r2SCAN+rVV10 predicts that AuCs4H2Cl (P2/m) has a ΔE(VB1–VB2) of 0.16 eV.
DFT-r2SCAN gives Be3ZnTlF9 (P-6c2) a ΔE(VB1–VB2) of 0.00 eV.
r2SCAN+rVV10 predicts that Bi3Sr5N (I4/mcm) has a ΔE(VB1–VB2) of 0.00 eV.
r2SCAN+rVV10 predicts that RbHBrCl (Cm) has a ΔE(VB1–VB2) of 0.00 eV.
DFT-r2SCAN predicts that Sc(OH)3 (R-3) has a ΔE(VB1–VB2) of 0.00 eV.
DFT-r2SCAN gives Ti2Ca2BaO7 (I4/mmm) a ΔE(VB1–VB2) of 0.00 eV.
r2SCAN+rVV10 gives BaSnS2 (Pm) a ΔE(VB1–VB2) of 1.90 eV.
DFT-r2SCAN predicts that ZrCuNaSe3 (Pnma) has a ΔE(VB1–VB2) of 0.00 eV.
r2SCAN+rVV10 gives KCs3Br4 (Cmmm) a ΔE(VB1–VB2) of 0.00 eV.
DFT-r2SCAN gives Nb3PaK4O12 (Im-3m) a ΔE(VB1–VB2) of 0.00 eV.
DFT-r2SCAN gives Zn3Al2SeS5 (R3) a ΔE(VB1–VB2) of 0.19 eV.
r2SCAN+rVV10 gives Sn5La12S28 (P1) a ΔE(VB1–VB2) of 0.00 eV.
r2SCAN+rVV10 predicts that XeF3 (P21/c) has a ΔE(VB1–VB2) of 0.00 eV.
r2SCAN+rVV10 gives Cd2GeI6 (R-3m) a ΔE(VB1–VB2) of 0.48 eV.
r2SCAN+rVV10 predicts that Nb3TeICl6 (P3m1) has a ΔE(VB1–VB2) of 0.00 eV.
r2SCAN+rVV10 gives mercury monobromide (I4/mmm) a ΔE(VB1–VB2) of 0.50 eV.
r2SCAN+rVV10 predicts that C8H16BrCoN4O5 (P21/m) has a ΔE(VB1–VB2) of 0.27 eV.
DFT-r2SCAN gives FeWGe (F-43m) a ΔE(VB1–VB2) of 0.00 eV.
DFT-r2SCAN predicts that LaAgS2O8 (P-1) has a ΔE(VB1–VB2) of 0.00 eV.
r2SCAN+rVV10 gives SnRb2AsH (P21/m) a ΔE(VB1–VB2) of 0.87 eV.
r2SCAN+rVV10 gives K3HSe (Pm-3m) a ΔE(VB1–VB2) of 0.00 eV.
DFT-r2SCAN predicts that CsAl3Se8O21 (P-62c) has a ΔE(VB1–VB2) of 0.00 eV.
DFT-r2SCAN predicts that Cu2O (Cmcm) has a ΔE(VB1–VB2) of 0.22 eV.
r2SCAN+rVV10 predicts that Pd3CeRb2S6 (Fmmm) has a ΔE(VB1–VB2) of 0.05 eV.